Ta2S, ultrathin sheet
functional: r²SCAN
work function: 3.81 eV

Ir3RhAl4 (space group I4/mmm, tetragonal), (100) slab, 10.6 Å film
functional: PBEsol
surface energy: 2.09 J/m²